formula	case	functional	remark	result
AlN(10-10) surface with every topmost Al capped by one NH2 and every topmost N by one H	C atom (in C3H9AlNO; bonded to H, O and 2 C) of the adsorbed product of the step N-AlMe(OiPr)* + NH3 → N-Al(NH2)(OiPr)* + CH4 (earlier: AlMe2(OiPr) monomer binds at N-H and loses Me as CH4), coverage = 1.08/nm2	r2SCAN+rVV10	the product may have lower forms	bond length C-H 1.10 Å; bond length C-O 1.41 Å; shortest bond length C-C 1.52 Å; longest bond length C-C 1.53 Å; height above the adsorbate-free surface's top heavy atom 2.2 Å
TiN(111), with a full layer of O in the places of the next N, after adsorbing 19.4 Cl per nm²	reaction Cl(g) → Cl(surface), in-plane supercell area: 0.93 nm2	r2SCAN+rVV10	not checked against measurements; a rebuilt layer, which a real surface needn't reach	mean reaction energy (from zero up to this coverage) -2.61 eV